With r2SCAN, we obtain for CuPdNiSb (F-43m) a N_3d(E_F) of Ni in states/(eV·Ni atom) of 0.66, a N_4d(E_F) of Pd in states/(eV·Pd atom) of 0.25, a N_3d(E_F) of Cu in states/(eV·Cu atom) of 0.13, a N_5s(E_F) of Sb in states/(eV·Sb atom) of 0.096 and a N_5p(E_F) of Sb in states/(eV·Sb atom) of 0.42.
Calculations on ordered Mg0.5Zn2.5Rh2 (C2/m) with r2SCAN yield a N_4d(E_F) of Rh in states/(eV·Rh atom) of 0.25 and a N_3d(E_F) of Zn in states/(eV·Zn atom) of 0.009.
With r2SCAN, we obtain for Zn2Au5Ag5 (C2/m) a N_4d(E_F) of Ag in states/(eV·Ag atom) of 0.043, a N_5d(E_F) of Au in states/(eV·Au atom) of 0.070 and a N_3d(E_F) of Zn in states/(eV·Zn atom) of 0.005.
Calculations on Ta6RhPt5 (Immm) with r2SCAN yield a N_5d(E_F) of Ta in states/(eV·Ta atom) of 0.66, a N_4d(E_F) of Rh in states/(eV·Rh atom) of 0.43 and a N_5d(E_F) of Pt in states/(eV·Pt atom) of 0.27.
With r2SCAN, we obtain for PdLaCaSi2 (C2/m) a N_3d(E_F) of Ca in states/(eV·Ca atom) of 0.27, a N_5d(E_F) of La in states/(eV·La atom) of 0.58, a N_4f(E_F) of La in states/(eV·La atom) of 0.075, a N_4d(E_F) of Pd in states/(eV·Pd atom) of 0.24 and a N_3p(E_F) of Si in states/(eV·Si atom) of 0.50.
Calculations on IrRhFeSc (F-43m) with r2SCAN yield a N_3d(E_F) of Sc in states/(eV·Sc atom) of 0.23, a N_3d(E_F) of Fe in states/(eV·Fe atom) of 0.61, a N_4d(E_F) of Rh in states/(eV·Rh atom) of 0.28 and a N_5d(E_F) of Ir in states/(eV·Ir atom) of 0.082.
With r2SCAN, we obtain for AuScY (Pnma) a N_4d(E_F) of Y in states/(eV·Y atom) of 0.78, a N_3d(E_F) of Sc in states/(eV·Sc atom) of 0.59 and a N_5d(E_F) of Au in states/(eV·Au atom) of 0.050.
With r2SCAN, we obtain for Re7B3 (P63mc) a N_5d(E_F) of Re in states/(eV·Re atom) of 0.63 and a N_2p(E_F) of B in states/(eV·B atom) of 0.044.
Calculations on La3YPt8 (R3m) with r2SCAN yield a N_5d(E_F) of La in states/(eV·La atom) of 0.28, a N_4f(E_F) of La in states/(eV·La atom) of 0.057, a N_4d(E_F) of Y in states/(eV·Y atom) of 0.31 and a N_5d(E_F) of Pt in states/(eV·Pt atom) of 0.14.
With r2SCAN+U, we obtain for MnCr2AsO8 (Cmmm) a N_3d(E_F) of Mn in states/(eV·Mn atom) of 0.049, a N_3d(E_F) of Cr in states/(eV·Cr atom) of 0.49, a N_4s(E_F) of As in states/(eV·As atom) of 0.001, a N_4p(E_F) of As in states/(eV·As atom) of 0.005 and a N_2p(E_F) of O in states/(eV·O atom) of 0.14.
Calculations on Ba2EuUO6 (P21/c) with r2SCAN yield a N_5d(E_F) of Ba in states/(eV·Ba atom) of 0.030, a N_5d(E_F) of Eu in states/(eV·Eu atom) of 0.004, a N_4f(E_F) of Eu in states/(eV·Eu atom) of 4.71, a N_6d(E_F) of U in states/(eV·U atom) of 0.011, a N_5f(E_F) of U in states/(eV·U atom) of 5.57 and a N_2p(E_F) of O in states/(eV·O atom) of 0.037.
With r2SCAN, we obtain for IrMnTi2 (P4/mmm) a N_3d(E_F) of Ti in states/(eV·Ti atom) of 0.14, a N_3d(E_F) of Mn in states/(eV·Mn atom) of 0.099 and a N_5d(E_F) of Ir in states/(eV·Ir atom) of 0.070.
With r2SCAN, we obtain for hcp Pd a N_4d(E_F) of Pd in states/(eV·Pd atom) of 1.29.
With r2SCAN, we obtain for PdNi3TiZrHfAs4 (Pm) a N_4p(E_F) of As in states/(eV·As atom) of 0.064.
Calculations on ZnCo2Ti6 (Immm) with r2SCAN yield a N_3d(E_F) of Ti in states/(eV·Ti atom) of 0.95, a N_3d(E_F) of Co in states/(eV·Co atom) of 0.39 and a N_3d(E_F) of Zn in states/(eV·Zn atom) of 0.018.
Calculations on MgZn2-type Ru2Zr with r2SCAN yield a N_4d(E_F) of Zr in states/(eV·Zr atom) of 0.63 and a N_4d(E_F) of Ru in states/(eV·Ru atom) of 1.02.